DFT results

| crystal | method | d(W-C) for the reacting bond of reactant 1 [Å] | W–C Mayer bond order in the first reactant (reacting bond) | Hirshfeld atomic charge on tungsten in reactant 1 [e] |
|---|---|---|---|---|
| formation of W(SiH2CH3)(CH3)5 from W(CH3)6 and SiH2 via gas-phase insertion | ωB97X-D3(BJ) | 2.13 | 1.09 | 0.64 |